Simulation summary

tungsten-doped rutile GeO2 (P42/mnm), 4.17% Ge-site substitution, 1.5×10²¹ cm⁻³, neutral dopant array, unrelaxed cell (undoped r2SCAN lattice), site symmetry mmm, SOC off | DFT (r2SCAN) (remark: not checked against measurements; another form is close in energy, and other methods may prefer it; dopant states pin the Fermi level, so the carrier count is an estimate) | calculated mean energy of the majority-spin impurity band in the gap (above the valence band edge): 1.69 eV | calculated bottom of the majority-spin impurity band in the gap (above the valence band edge): 1.67 eV | calculated top of the majority-spin impurity band in the gap (above the valence band edge): 1.70 eV | filling of the majority-spin impurity band in the gap: 100 % | share on W of the majority-spin impurity band in the gap: 77 % | share on W's neighbors of the majority-spin impurity band in the gap: 6 %
In-site-doped InP (F-43m) with 6.1×10²⁰ Pb atoms per cm³ (3.12% of that sublattice), neutral dopants in a periodic supercell, lattice constants fixed at the undoped r2SCAN+rVV10 values, without SOC | LAK on r²SCAN geometries (remark: not checked against measurements; its carriers are neither clearly free nor bound) | calculated mean energy of the majority-spin impurity band in the gap (above the valence band edge): 1.13 eV | calculated bottom of the majority-spin impurity band in the gap (above the valence band edge): 0.82 eV | calculated top of the majority-spin impurity band in the gap (above the valence band edge): 1.19 eV | filling of the majority-spin impurity band in the gap: 100 % | share on Pb of the majority-spin impurity band in the gap: 28 % | share on Pb's neighbors of the majority-spin impurity band in the gap: 50 %
AlAs (F-43m) with C on 3.12% of the Al sites (6.8×10²⁰ cm⁻³), periodic array of neutral dopants, at the undoped r2SCAN lattice, no spin-orbit coupling | HSE06 on r²SCAN geometries (remark: not checked against measurements) | calculated mean energy of the majority-spin impurity band in the gap (above the valence band edge): 1.26 eV | calculated bottom of the majority-spin impurity band in the gap (above the valence band edge): 0.88 eV | calculated top of the majority-spin impurity band in the gap (above the valence band edge): 1.37 eV | filling of the majority-spin impurity band in the gap: 100 % | share on C of the majority-spin impurity band in the gap: 23 % | share on C's neighbors of the majority-spin impurity band in the gap: 40 %
Cl-doped 2H-MoSe2 (P63/mmc) with 2.08% of Se sites substituted (6.7×10²⁰ cm⁻³), bulk van der Waals crystal, ordered neutral dopants, lattice fixed at undoped-host r2SCAN+rVV10 values, 3m site, without spin-orbit coupling | TASK on r²SCAN+rVV10 geometries (remark: not checked against measurements; another form is close in energy, and other methods may prefer it; its carriers are neither clearly free nor bound) | calculated mean energy of the majority-spin impurity band in the gap (above the valence band edge): 1.17 eV | calculated bottom of the majority-spin impurity band in the gap (above the valence band edge): 0.98 eV | calculated top of the majority-spin impurity band in the gap (above the valence band edge): 1.26 eV | filling of the majority-spin impurity band in the gap: 48 % | share on Cl of the majority-spin impurity band in the gap: 6 % | share on Cl's neighbors of the majority-spin impurity band in the gap: 59 %
hexagonal SiC (4H, P6₃mc) with 1.3×10²¹ O atoms/cm³ occupying 2.78% of the Si positions, neutral dopants in a periodic supercell, hexagonal site with 4 C neighbours, lattice fixed at the undoped host's r2SCAN values, site symmetry m, without spin-orbit coupling | HSE06 on r²SCAN geometries (remark: not checked against measurements; another form is close in energy, and other methods may prefer it) | calculated mean energy of the majority-spin impurity band in the gap (above the valence band edge): 0.39 eV | calculated bottom of the majority-spin impurity band in the gap (above the valence band edge): 0.21 eV | calculated top of the majority-spin impurity band in the gap (above the valence band edge): 0.69 eV | filling of the majority-spin impurity band in the gap: 100 % | share on O of the majority-spin impurity band in the gap: 18 % | share on O's neighbors of the majority-spin impurity band in the gap: 45 %
MgZnO2:Mo (space group Pmc2₁) with Mo substituting 6.25% of Zn, [Mo_Zn] = 1.3×10²¹ cm⁻³, ordered alloy, periodic array of neutral dopants, at the undoped r2SCAN lattice, site symmetry 1, no spin-orbit coupling | DFT (r2SCAN) (remark: not checked against measurements; another form is close in energy, and other methods may prefer it; dopant states pin the Fermi level, so the carrier count is an estimate) | calculated mean energy of the majority-spin impurity band in the gap (above the valence band edge): 1.96 eV | calculated bottom of the majority-spin impurity band in the gap (above the valence band edge): 1.87 eV | calculated top of the majority-spin impurity band in the gap (above the valence band edge): 2.05 eV | filling of the majority-spin impurity band in the gap: 100 % | share on Mo of the majority-spin impurity band in the gap: 79 % | share on Mo's neighbors of the majority-spin impurity band in the gap: 15 %
α-Ga2O3 (R-3c) with Mo on 1.56% of the Ga sites (6.5×10²⁰ cm⁻³), periodic array of neutral dopants, at the undoped r2SCAN lattice, no spin-orbit coupling | LAK on r²SCAN geometries (remark: not checked against measurements) | calculated mean energy of the majority-spin impurity band in the gap (above the valence band edge): 2.67 eV | calculated bottom of the majority-spin impurity band in the gap (above the valence band edge): 2.63 eV | calculated top of the majority-spin impurity band in the gap (above the valence band edge): 2.75 eV | filling of the majority-spin impurity band in the gap: 100 % | share on Mo of the majority-spin impurity band in the gap: 79 % | share on Mo's neighbors of the majority-spin impurity band in the gap: 13 %